Calculated properties

Crystal  Space group  Case  Theory  Remark  Result
Al-Mo co-doped m-HfO₂ (P21/c), 6.25 cat% Al and 3.12 cat% Mo  -  zero stress, one Hf₂₉Al₂MoO₆₄ special quasirandom structure (SQS)  DFT-LDA  not checked against measurements  mean optical permittivity 5.08
ordered In₀.₁₂₅Al₀.₈₇₅N  Cm, #8  rhenium-on-aluminum substitution, ordered alloy, Wyckoff position 4b, coordinated by 4 N at an average distance of 1.90 Å  G0W0 from r2SCAN + r2SCAN relaxation energies  spin-orbit coupling matters here, and is left out; less sure for a partly filled d or f shell; the host's gap may be too narrow; not converged with the cell's size; not checked against measurements  transition level above valence band (+1/0) 3.45 eV
CH₃C(CH₂)CH₃ on the Al-terminated (110) surface of D0₂₃ ZrAl₃  -  -  optB88-vdW//rev-vdW-DF2  the same calculation in rev-vdW-DF2 missed its lab check  adsorption energy (negative if bound) -0.96 eV; formation energy (against CH4(g) and H2(g)) 2.31 eV
In-Zn-O in the amorphous phase (In:Zn at. ratio 5:1)  -  60 In atoms, quenched, defect-free, sample ID 4  LAK on r2SCAN geometries  such values missed their lab check, which had only other elements; a learned potential made the glass  mean size of the quadrupole coupling C_Q of ¹¹⁵In (over all) 186 MHz; mean size of the quadrupole coupling C_Q of ¹¹⁵In (over the 3 bonded to 4 O) 257 MHz; mean size of the quadrupole coupling C_Q of ¹¹⁵In (over the 22 bonded to 5 O) 205 MHz; mean size of the quadrupole coupling C_Q of ¹¹⁵In (over the 35 bonded to 6 O) 168 MHz
thermal ALD of Ti₅Si₃ on Si/Ti-terminated Ti₅Si₃(0001) using TiF₄, Si₂Cl₆ and H₂ in sequence  -  doses: 10 Pa for 2 s then 100 Pa for 10 s then 100 Pa for 10 s, with 5 s purges  a mean-field microkinetic model on RPBE//rev-vdW-DF2 (worse than guessing on published processes)  this model missed its lab check; some by-products' volatility is assumed; no growth of Ti5Si3; that may be false, as this functional puts deposition too far uphill  net Si growth per cycle (100 °C) 0.00 atoms/nm²; net Ti growth per cycle (100 °C) 0.00 atoms/nm²; net Si growth per cycle (200 °C) 0.00 atoms/nm²; net Ti growth per cycle (200 °C) -0.0087 atoms/nm²; net Si growth per cycle (300 °C) -0.030 atoms/nm²; net Ti growth per cycle (300 °C) -0.050 atoms/nm²
amorphous Ga-Zn oxide (Ga:Zn = 2:1)  -  Zn atom (neighbours O at 1.94, 2.02 and 2.10 Å; H at 1.63 Å; nearest metal Ga at 2.86 Å; 1.63 Å from the defect) at an O vacancy holding two H (charge +2; as one H on metal and a hydroxyl; the missing O was bonded to 2 Ga and 2 Zn; nearest metals Ga at 1.9 Å, Zn at 1.9 Å, Ga at 2.4 Å, Zn at 2.5 Å and Zn at 3.3 Å)  HSE06 ΔSCF on r2SCAN geometries  not checked against measurements; a learned potential made the glass; without the cell's charged background, about 0.2 eV higher per unit of positive charge  core-level Zn 2p binding-energy shift (relative to its element's mean in the defect-free film) 0.53 eV
In-Zn-O in the amorphous phase (In:Zn at. ratio 1:3)  -  Zn atom (bonded to 4 O; to 5 O without the defect; 2.66 Å from the defect) at interstitial H (charge +1; as a hydroxyl; nearest metals Zn at 2.4 Å, Zn at 2.5 Å, Zn at 2.7 Å, In at 2.8 Å and Zn at 3.0 Å)  DFT (r2SCAN)  not checked against measurements; a learned potential made the glass; without the cell's charged background, about 0.2 eV higher per unit of positive charge; with the core hole its sign may differ  initial-state Zn 1s binding-energy shift (relative to its element's mean in the defect-free film) 0.60 eV; initial-state Zn 1s binding-energy shift (relative to the same atom without the defect) 0.25 eV
H-covered 4H-SiC(0001̄) face (H:C = 1:1 in the top layer) after 6.1 H per nm² are replaced by Cl  -  0.98 nm² surface cell  HSE06//r2SCAN+rVV10  on the hexagonally stacked one of this polytype's two terraces; r2SCAN+rVV10 missed its lab check on level shifts  shift of the vacuum level from the unmodified surface (against the potential deep in the slab) 1.99 eV
polar Pca2_1 Hf₀.₅Zr₀.₅O₂(001) slab between the O faces of two IrO₂(100) electrodes shorted together  -  10 cation planes thick, ordered alloy, rutile IrO2 strained to fit the film, abrupt single-domain model, polarization counted from cubic fluorite  r2SCAN+rVV10  not checked against measurements; the film became distorted at an interface  out-of-plane electric field in the film (negative if it opposes the polarization) -9.0 MV/cm
ZrBr₂* + H* → ZrBr* + HBr* on the Si-terminated (021) surface of ZrSi₂, indexed with axes c < a < b  -  -  optB88-vdW//rev-vdW-DF2  the same calculation in rev-vdW-DF2 missed its lab check; only an estimate, as no saddle converged  activation barrier from the separately adsorbed reactants 2.09 eV
(110)-oriented germanium with hydrogen surface termination outside the reaction site  -  gain peak (mostly the Ge-H stretch of GeH bonded to three Ge) in the infrared difference spectrum (after less before, reacting groups only, field normal to the surface, 20 cm-1 line width) of the step BH3(g) → BH2* + H* (at two bonded surface atoms (bare Ge and bare Ge)), cell area 1.4 nm²  r2SCAN+rVV10  not checked against measurements; the product may have lower forms  infrared intensity gained (per cell, as that of one line of the same height) 16 km/mol
clean RuAl(110) surface  -  C atom (bonded to H, 2 C and Ru; C-C 1.44 to 1.46 Å, C-Ru 2.12 Å; one of 2 alike) of intact adsorbed Ru(EtCp)2, surface concentration Γ = 1.00 nm⁻²  r2SCAN ΔSCF on r2SCAN+rVV10 geometries  not checked against measurements; partly dissociated, with a bond stretched by over 18%; at best metastable, as a reacted form is lower  core-level C 1s binding-energy shift (relative to C bonded to H, 2 C and Ru in gaseous Ru(EtCp)2, a mean over 2 such atoms, after adding the adsorbate-free surface's work function) -0.95 eV; initial-state part of the C 1s shift (relative to C bonded to H, 2 C and Ru in gaseous Ru(EtCp)2, a mean over 2 such atoms, after adding the adsorbate-free surface's work function) 1.22 eV; final-state (screening) part of the C 1s shift (relative to C bonded to H, 2 C and Ru in gaseous Ru(EtCp)2, a mean over 2 such atoms, after adding the adsorbate-free surface's work function) -2.17 eV